{"compound": "RaMnS2", "space_group": "Cmcm", "method": "r²SCAN+rVV10 shifted to the HSE06 gap", "E_onset (direct absorption, α = 1/μm) [eV]": 3.33, "calculated absorption edge offset above Eg [eV]": 0.36, "E_onset (direct absorption, α = 10/μm) [eV]": 3.78, "direct absorption coefficient at 589 nm [per μm]": 0.00, "theoretical maximum power conversion efficiency of a 0.5 μm thick solar cell from direct absorption [%]": 2.3}
{"compound": "C5H4OS3", "space_group": "P21/c", "method": "r²SCAN+rVV10 shifted to the HSE06 gap", "E_onset (direct absorption, α = 1/μm) [eV]": 3.64, "calculated absorption edge offset above Eg [eV]": 0.07, "E_onset (direct absorption, α = 10/μm) [eV]": 3.70, "direct absorption coefficient at 589 nm [per μm]": 0.00, "theoretical maximum power conversion efficiency of a 0.5 μm thick solar cell from direct absorption [%]": 0.7}
{"compound": "Cs2TbDyS4", "space_group": "P-3m1", "method": "r²SCAN+rVV10 shifted to the HSE06 gap", "remark": "4f levels left out", "E_onset (direct absorption, α = 1/μm) [eV]": 3.71, "calculated absorption edge offset above Eg [eV]": 0.65, "E_onset (direct absorption, α = 10/μm) [eV]": 3.86, "direct absorption coefficient at 589 nm [per μm]": 0.00, "theoretical maximum power conversion efficiency of a 0.5 μm thick solar cell from direct absorption [%]": 0.4}
{"compound": "CsZn2ScBr8", "space_group": "R-3", "method": "r²SCAN+rVV10 shifted to the HSE06 gap", "E_onset (direct absorption, α = 1/μm) [eV]": 3.63, "calculated absorption edge offset above Eg [eV]": 0.07, "E_onset (direct absorption, α = 10/μm) [eV]": 4.41, "direct absorption coefficient at 589 nm [per μm]": 0.00, "theoretical maximum power conversion efficiency of a 0.5 μm thick solar cell from direct absorption [%]": 0.6}
{"compound": "C5H8AgBrN2", "space_group": "C2/c", "method": "r²SCAN+rVV10 shifted to the HSE06 gap", "E_onset (direct absorption, α = 1/μm) [eV]": 4.08, "calculated absorption edge offset above Eg [eV]": 0.05, "E_onset (direct absorption, α = 10/μm) [eV]": 5.74, "direct absorption coefficient at 589 nm [per μm]": 0.00, "theoretical maximum power conversion efficiency of a 0.5 μm thick solar cell from direct absorption [%]": 0.0}
{"compound": "Sr3Ga2S6", "space_group": "C2/c", "method": "r²SCAN shifted to the HSE06 gap", "E_onset (direct absorption, α = 1/μm) [eV]": 4.30, "calculated absorption edge offset above Eg [eV]": 0.31, "E_onset (direct absorption, α = 10/μm) [eV]": 4.61, "direct absorption coefficient at 589 nm [per μm]": 0.00, "theoretical maximum power conversion efficiency of a 0.5 μm thick solar cell from direct absorption [%]": 0.0}
{"compound": "Cs2GeH4", "space_group": "P21/m", "method": "r²SCAN+rVV10 shifted to the HSE06 gap", "E_onset (direct absorption, α = 1/μm) [eV]": 3.16, "calculated absorption edge offset above Eg [eV]": 0.13, "E_onset (direct absorption, α = 10/μm) [eV]": 4.14, "direct absorption coefficient at 589 nm [per μm]": 0.00, "theoretical maximum power conversion efficiency of a 0.5 μm thick solar cell from direct absorption [%]": 2.8}
{"compound": "AgTaWO6", "space_group": "P-31c", "method": "r²SCAN shifted to the HSE06 gap", "E_onset (direct absorption, α = 1/μm) [eV]": 3.21, "calculated absorption edge offset above Eg [eV]": 0.18, "E_onset (direct absorption, α = 10/μm) [eV]": 3.51, "direct absorption coefficient at 589 nm [per μm]": 0.00, "theoretical maximum power conversion efficiency of a 0.5 μm thick solar cell from direct absorption [%]": 2.6}